{"compound": "ZrNi2P2", "space_group": "I4/mmm", "method": "r2SCAN", "rms displacement along one axis at 0 K (Zr) [Å]": 0.040, "rms displacement along one axis at 0 K (Ni) [Å]": 0.044, "rms displacement along one axis at 0 K (P) [Å]": 0.045}
{"compound": "CaMgGe", "space_group": "Pnma", "method": "r2SCAN", "rms displacement along one axis at 0 K (Ca) [Å]": 0.054, "rms displacement along one axis at 0 K (Mg) [Å]": 0.059, "rms displacement along one axis at 0 K (Ge) [Å]": 0.044}
{"compound": "Ca2MgAsP", "space_group": "Cmc21", "method": "r2SCAN", "rms displacement along one axis at 0 K (Ca) [Å]": 0.054, "rms displacement along one axis at 0 K (Mg) [Å]": 0.057, "rms displacement along one axis at 0 K (As) [Å]": 0.043, "rms displacement along one axis at 0 K (P) [Å]": 0.053}
{"compound": "Np(PO4)F", "space_group": "P21/c", "method": "r2SCAN", "rms displacement along one axis at 0 K (Np) [Å]": 0.027, "rms displacement along one axis at 0 K (P) [Å]": 0.039, "rms displacement along one axis at 0 K (O) [Å]": 0.061, "rms displacement along one axis at 0 K (F) [Å]": 0.070}
{"compound": "orthorhombic HgO", "method": "r²SCAN+rVV10", "rms displacement along one axis at 0 K (Hg) [Å]": 0.038, "rms displacement along one axis at 0 K (O) [Å]": 0.066}
{"compound": "Ba2PtSe", "space_group": "R-3m", "method": "r²SCAN+rVV10", "rms displacement along one axis at 0 K (Ba) [Å]": 0.041, "rms displacement along one axis at 0 K (Pt) [Å]": 0.041, "rms displacement along one axis at 0 K (Se) [Å]": 0.047}
{"compound": "Mg5Ni3O8", "space_group": "R-3m", "method": "r²SCAN+U", "rms displacement along one axis at 0 K (Mg) [Å]": 0.047, "rms displacement along one axis at 0 K (Ni) [Å]": 0.037, "rms displacement along one axis at 0 K (O) [Å]": 0.051}
{"compound": "Sm4O4Se3", "space_group": "Amm2", "method": "r2SCAN", "rms displacement along one axis at 0 K (Sm) [Å]": 0.032, "rms displacement along one axis at 0 K (O) [Å]": 0.054, "rms displacement along one axis at 0 K (Se) [Å]": 0.044}